Q: What does HISS give for Au substituting for Pd (next to 8 Pd and 4 W) in WPd7 (I4/mmm) (1 in 28)?
A: The DOS near EF (about ±0.4 eV) is 0.523 states/eV per atom.

Task: estimate the AM05 result for alpha-MoB2 (P6/mmm).
Answer: DOS near EF (about ±0.4 eV) 0.497 states/eV per atom

Task: estimate the optB88-vdW result for a neutral nickel-site vacancy (next to 9 Ni and 2 P) in Ni₈LaP₂ (No. 12) (33-atom cell).
Answer: DOS near EF (about ±0.4 eV) 0.806 states/eV per atom

Q: What does DFT-r2SCAN give for a neutral zirconium-site vacancy in TiZrGeSi₃ (No. 20) (36-atom cell)?
A: The DOS near EF (about ±0.4 eV) is 0.404 states/eV per atom.

Q: What does DFT (LDA) give for a magnesium dopant on a cobalt site in NiCoSi (No. 62) (1 in 8)?
A: The DOS near EF (about ±0.4 eV) is 0.646 states/eV per atom.

Task: estimate the rev-vdW-DF2 result for Pb₃SnRh₂ (No. 42).
Answer: DOS near EF (about ±0.4 eV) 0.542 states/eV per atom

Q: What does DFT (LDA) give for a neutral palladium-site vacancy (site 2 of 3) in Pd₅NbMg₄ (No. 123) (40-atom cell)?
A: The DOS near EF (about ±0.4 eV) is 0.446 states/eV per atom.

Task: estimate the MS1 result for SrPt4B (P6/mmm).
Answer: DOS near EF (about ±0.4 eV) 0.525 states/eV per atom

Task: estimate the DFT-r2SCAN result for neutral rhodium on the zinc site in SnZnRh (No. 216) (24-atom cell).
Answer: DOS near EF (about ±0.4 eV) 0.527 states/eV per atom

Task: estimate the DFT-r2SCAN result for Co₄MoTi₅ (No. 123).
Answer: DOS near EF (about ±0.4 eV) 1.015 states/eV per atom

Task: estimate the DFT-HSE06 result for an oxygen dopant on a nitrogen site (site 2 of 2) in Mo₄N₃ (No. 44) (16.7% O).
Answer: DOS near EF (about ±0.4 eV) 0.290 states/eV per atom

Q: What does MS-PBEl give for a lead dopant on an yttrium site in YB₆ (No. 221) (1 in 8)?
A: The DOS near EF (about ±0.4 eV) is 0.124 states/eV per atom.

Task: estimate the BEEF-vdW result for a silicon dopant on a gallium site in GaPt₃O₈ (No. 166) (1 in 4).
Answer: DOS near EF (about ±0.4 eV) 0.550 states/eV per atom

Task: estimate the DFT (LDA) result for a neutral tin-site vacancy (site 3 of 6) in ordered Sn₀.₅Ge₀.₂₅Si₀.₂₅ (No. 6) (24-atom cell) (remark: doubtful).
Answer: DOS near EF (about ±0.4 eV) 0.227 states/eV per atom

Task: estimate the DFT-r2SCAN result for Ca2PdAu3Ga4 (C222).
Answer: DOS near EF (about ±0.4 eV) 0.392 states/eV per atom

Task: estimate the OFR2 result for CoPtO₂ delafossite.
Answer: DOS near EF (about ±0.4 eV) 0.226 states/eV per atom